Computed values

compound & case & functional & reaction entropy change ΔS at 298 K and a pressure of 1 bar [J/(mol K)] & reaction zero-point energy change ΔE$_{ZPE}$ [kJ mol⁻¹] \\
\hline
the gas-phase ligand exchange Ti(CH3CH(CH3)O)4 + AlH3 → TiH(CH3CH(CH3)O)3 + AlH2(CH3CH(CH3)O) & - & ωB97X-D3(BJ) & 45.4 & 4.6 \\
the gas-phase abstraction Ru(EtCp)(dmpd) + OH → Ru(CH3C(CH2)CHC(CH2)CH2)(EtCp) + H2O & dmpd: 2,4-dimethylpentadienyl & ωB97X-D3(BJ) & 14.9 & -3.0 \\
vapor-phase ligand metathesis of SiH(CH$_3$)$_3$ with SiH$_2$Cl$_2$ giving SiHCl(CH$_3$)$_2$ and SiH$_2$ClCH$_3$ & - & ωB97X-D3(BJ) & 14.9 & 0.2 \\
the gas-phase ligand exchange SiH3N(CH3)2 + AlCl3 → SiH2ClN(CH3)2 + AlHCl2 & - & ωB97X-D3(BJ) & 1.3 & -0.7 \\
formation of CoCl and SiH$_3$Cl from CoCl$_2$ and SiH$_3$ via gas-phase abstraction & - & ωB97X-D3(BJ) & -7.9 & 9.7 \\
gas-phase reaction MoF6 + Si(OH)(NH2)3 → Mo(OSi(NH2)3)F5 + HF & second reactant: a molecular model of a silanol on nitride; surface modeled: silicon nitride & ωB97X-D3(BJ) & -23.3 & -5.5 \\
the gas-phase abstraction Nb(CH3)3Cl2 + SiH3 → Nb(CH3)3Cl + SiH3Cl & - & ωB97X-D3(BJ) & 32.1 & 0.9 \\
the gas-phase reaction MoOF4 + Si(NH2)(OSiH3)3 → MoO(NH2)F3 + SiF(OSiH3)3 & second reactant: a molecular model of an amino group on oxide; surface modeled: silicon oxynitride & ωB97X-D3(BJ) & 4.9 & -0.7 \\